Calculated properties

According to DFT-r2SCAN, BaMg4Cd2 (#136) has a shear modulus G of 16 GPa and a modulus of elasticity in tension of 41 GPa.
According to DFT-r2SCAN, HfZr5C6 (#12) has a shear modulus G of 175 GPa and a modulus of elasticity in tension of 420 GPa.
According to DFT-r2SCAN, HoB12 (#225) has a shear modulus G of 212 GPa and a modulus of elasticity in tension of 485 GPa.
According to DFT-r2SCAN, CuAu-ordered CuInTe2 (#115) has a shear modulus G of 22 GPa and a modulus of elasticity in tension of 57 GPa. Measurements on CuInTe2 (chalcopyrite, I-42d) find a Young's modulus of 64 GPa (ultrasound).
At the r2SCAN+rVV10 level, HgCdZn (Fmmm) shows a shear modulus G of 10 GPa and a modulus of elasticity in tension of 28 GPa.
According to r2SCAN+U, Bi2Co4O9 (#55) has a shear modulus G of 53 GPa and a modulus of elasticity in tension of 136 GPa.
According to DFT-r2SCAN, CuAl4O8H3 (P-6m2) has a shear modulus G of 83 GPa and a modulus of elasticity in tension of 218 GPa.
According to DFT-r2SCAN, Cu3SiAsSe3 (Pmn21) has a shear modulus G of 24 GPa and a modulus of elasticity in tension of 64 GPa.